First-principles data

With HSE06, we obtain for MgAg2SiSe4 (I-42m, tetragonal) a formation enthalpy of -0.6 eV/atom.
With r²SCAN, we obtain for InGaAlAs3 (Imm2, orthorhombic) a formation enthalpy of -0.5 eV/atom.
Calculations on WFeCoSi (F-43m, cubic) with r2SCAN+rVV10 yield a formation enthalpy of -0.1 eV/atom.
Calculations on Cd2GeTe4 (I-4, tetragonal) with WC (remark: doubtful: it includes the strain energy of another functional's geometry) yield a formation enthalpy of -0.2 eV/atom.
With RPA@r2SCAN, we obtain for VNbC2 (R-3m, rhombohedral) a formation enthalpy of -0.5 eV/atom.
With r²SCAN, we obtain for Ru2B3 (P63/mmc, hexagonal) a formation enthalpy of -0.4 eV/atom.
With MACE-MPA-0 (machine-learned potential), we obtain for SrCa2Zn2P4 (C2/m, monoclinic) a formation enthalpy of -0.8 eV/atom.
Calculations on ZrMoS2Te2 (P-6m2) with LDA (remark: doubtful: it includes the strain energy of another functional's geometry) yield a formation enthalpy of -0.9 eV/atom.
With optB88-vdW, we obtain for K7TaO6 (R3, rhombohedral) a formation enthalpy of -2.0 eV/atom.
With r2SCAN+D3(BJ), we obtain for SrCaPd2O6 (Amm2) a formation enthalpy of -1.7 eV/atom.
Calculations on YTi2Mn3 (P4/mmm, tetragonal) with r²SCAN (remark: doubtful) yield a formation enthalpy of -0.1 eV/atom.
Calculations on PbTiF6 (Fm-3m, cubic) with LDA yield a formation enthalpy of -3.2 eV/atom.